Simulation summary

AuCu4Al5 (C2/m) by PBE → D_calc 6.549 g cm⁻³, avg. NN distance rNN 2.496 angstrom, lattice parameter along the a axis 12.32 angstrom, unit cell dimension b 4.118 angstrom, c 7.084 angstrom, angle β between the conventional lattice vectors a and c 124.2 deg
WC-type NbN (P-6m2) by PBE → D_calc 8.119 g cm⁻³, avg. NN distance rNN 2.235 angstrom, lattice parameter along the a axis 2.960 angstrom, c 2.881 angstrom, min. NN distance for Nb 2.235 angstrom [experiment: a = 2.95, c = 2.772 Å (WC type, N-deficient, NbN0.80-NbN0.90); NbN (δ, cubic, Fm-3m): density = 8.3 g/cm³]
ZrCuAl2 (P4/nmm) by PBEsol → D_calc 5.307 g cm⁻³, avg. NN distance rNN 2.705 angstrom, lattice parameter along the a axis 4.006 angstrom, c 8.140 angstrom, d_avg (Al site to first-shell neighbours) 2.820 angstrom
Mg2SnSiAs4 (C2) by PBE → D_calc 3.916 g cm⁻³, avg. NN distance rNN 2.491 angstrom, lattice parameter along the a axis 13.00 angstrom, unit cell dimension b 6.055 angstrom, c 12.05 angstrom, angle β between the conventional lattice vectors a and c 117.7 deg
V2O5 (R-3m) by PBE → D_calc 2.405 g cm⁻³, avg. NN distance rNN 1.670 angstrom, lattice parameter along the a axis 5.805 angstrom, c 12.91 angstrom, average distance from the V site to its 5 nearest neighbors 2.092 angstrom [experiment: V2O5 (rhombic, Pmmn): density = 3.357 g/cm³ (291 K)]
Hg2TeS (Fmmm) by r2SCAN → D_calc 8.807 g cm⁻³, avg. NN distance rNN 2.769 angstrom, lattice parameter along the a axis 7.344 angstrom, unit cell dimension b 8.968 angstrom, c 12.85 angstrom, d_avg (Hg site to first-shell neighbours) 3.286 angstrom
BeAl2P2S (P-6m2) by r2SCAN → D_calc 2.337 g cm⁻³, avg. NN distance rNN 2.239 angstrom, lattice parameter along the a axis 3.720 angstrom, c 9.307 angstrom, average distance from the Al site to its 6 nearest neighbors 2.541 angstrom
Sr2SnTiO6 (P4/mmm) by PBE → D_calc 5.556 g cm⁻³, avg. NN distance rNN 2.147 angstrom, lattice parameter along the a axis 4.036 angstrom, c 8.034 angstrom, average distance from the Sn site to its 6 nearest neighbors 2.039 angstrom
VMoN2 (P-6m2) by PBEsol → D_calc 8.000 g cm⁻³, avg. NN distance rNN 2.082 angstrom, lattice parameter along the a axis 2.827 angstrom, c 5.245 angstrom, average distance from the V site to its 6 nearest neighbors 2.070 angstrom
TiWAl6 (C2/m) by r2SCAN → D_calc 5.409 g cm⁻³, avg. NN distance rNN 2.680 angstrom, lattice parameter along the a axis 9.205 angstrom, unit cell dimension b 3.777 angstrom, c 7.627 angstrom, angle β between the conventional lattice vectors a and c 114.3 deg
MgMn2Te3 (P-3m1) by PBE → D_calc 5.741 g cm⁻³, avg. NN distance rNN 2.910 angstrom, lattice parameter along the a axis 4.165 angstrom, c 19.91 angstrom, average distance from the Mg site to its 8 nearest neighbors 3.074 angstrom
rock salt TaC (Fm-3m), (001) biaxial strain, ε = -1% by PBE → D_calc 14.52 g cm⁻³, avg. NN distance rNN 2.217 angstrom, smallest first-neighbour distance of carbon 2.217 angstrom, d_max from C to its first coordination shell 2.245 angstrom, relative change in the (001) interplanar spacing 0.274 % [experiment: unstrained TaC (cubic, Fm-3m): density = 14.65 g/cm³ (single crystal, 298 K)]
Cr2SeTe (P3m1) by PBE (remark: not the ground state) → D_calc 6.471 g cm⁻³, avg. NN distance rNN 2.679 angstrom, lattice parameter along the a axis 3.896 angstrom, c 6.062 angstrom, average distance from the Cr site to its 7 nearest neighbors 2.724 angstrom
Zr6CN5 (P-3m1) by PBE → D_calc 7.080 g cm⁻³, avg. NN distance rNN 2.300 angstrom, lattice parameter along the a axis 3.266 angstrom, average distance from the Zr site to its 6 nearest neighbors 2.309 angstrom
RuCoPdSi6 (Imm2) by PBE → D_calc 5.540 g cm⁻³, avg. NN distance rNN 2.346 angstrom, lattice parameter along the a axis 3.843 angstrom, unit cell dimension b 6.233 angstrom, c 10.89 angstrom, average distance from the Pd site to its 8 nearest neighbors 2.556 angstrom
NaMgGaO3 (C2/c) by r2SCAN → D_calc 3.938 g cm⁻³, avg. NN distance rNN 1.929 angstrom, lattice parameter along the a axis 5.659 angstrom, unit cell dimension b 9.708 angstrom, c 5.540 angstrom, angle β between the conventional lattice vectors a and c 113.9 deg